First-principles data

According to HSE06, a neutral Ga monovacancy (V_Ga) (4-fold site) in La2Ag4ZnGa3 [P-4m2, tetragonal] (30 atoms per supercell, pure elements as reference) (remark: doubtful: it includes the strain energy of another functional's geometry) has a formation enthalpy of 1.28 eV. At the PBEsol level, a neutral Ge antisite on the Al site (Ge_Al) in Y2FeAl4Ge2 [I4/mmm, tetragonal] (36 atoms per supercell, pure elements as reference) shows a formation enthalpy of 0.08 eV. At the PBEsol level, a neutral Rh monovacancy (V_Rh) in RhCo2 [Fd-3m, cubic] (Co-rich environment, 24 atoms per supercell) shows a formation enthalpy of 2.76 eV. At the SevenNet-0 (machine-learned potential) level, a neutral Se-on-Sb antisite (6-fold site) in a sheet of BiSb2GaSe6 (20-atom cell, from the pure elements) shows a formation enthalpy of 0.68 eV. According to HSE06, a neutral Ru monovacancy (V_Ru) in Nb2RuPd5 [Pbam, orthorhombic] (32 atoms per supercell, pure elements as reference) (remark: doubtful: it includes the strain energy of another functional's geometry) has a formation enthalpy of 2.84 eV. According to WC, a neutral Bi interstitial in Cs2SrMgBi2 [P-4m2] (24-atom cell, from the pure elements) (remark: doubtful: it includes the strain energy of another functional's geometry) has a formation enthalpy of 0.72 eV. According to PBEsol, a neutral Zn vacancy in Ag9Zn2Ga [P4/mmm] (24-atom cell, from the pure elements) has a formation enthalpy of 0.89 eV. At the PBEsol level, a neutral Sr monovacancy (V_Sr) (site 2 of 2) in Sr2CaSnTe4 [P2/m, monoclinic] (32 atoms per supercell, pure elements as reference) shows a formation enthalpy of 5.33 eV. At the HSE06 level, neutral interstitial B (B_i) in Hf5IrNi2 [Fmmm, orthorhombic] (32 atoms per supercell, pure elements as reference) (remark: doubtful: it includes the strain energy of another functional's geometry) shows a formation enthalpy of 0.04 eV. According to MACE-MPA-0 (machine-learned potential), a neutral C monovacancy (v_C) in V4C2Si [Cmcm, orthorhombic] (42 atoms per supercell, pure elements as reference) has a formation enthalpy of 1.42 eV. At the r²SCAN level, the neutral Cd self-interstitial (Cd_i) in MgCd2SeTe2 [C2, monoclinic] (24 atoms per supercell, pure elements as reference) (remark: doubtful) shows a formation enthalpy of 1.80 eV. At the optB86b-vdW level, a neutral Sn antisite on the Si site (Sn_Si) (site 4 of 5) in Sn2Si5C [Pm, monoclinic] (32 atoms per supercell, pure elements as reference) (remark: doubtful: it includes the strain energy of another functional's geometry) shows a formation enthalpy of -0.73 eV. At the r²SCAN level, a neutral Ge antisite on the As site (Ge_As) (8-fold site) in Hf2GeAs3 [P-4m2, tetragonal] (24 atoms per supercell, pure elements as reference) shows a formation enthalpy of 0.39 eV. At the PBEsol level, neutral interstitial O (O_i) in ordered InAs0.75Sb0.25 [P1, triclinic] (32 atoms per supercell, pure elements as reference) shows a formation enthalpy of -0.97 eV. According to PBEsol, a neutral P antisite on the Ag site (P_Ag) in Ca2AgZn2P3 [P63/mmc, hexagonal] (48 atoms per supercell, pure elements as reference) has a formation enthalpy of 0.92 eV. According to r²SCAN, a neutral Si monovacancy (V_Si) (site 5 of 6) in PtPd3Ni4Si8 [Pm, monoclinic] (32 atoms per supercell, pure elements as reference) has a formation enthalpy of 1.14 eV.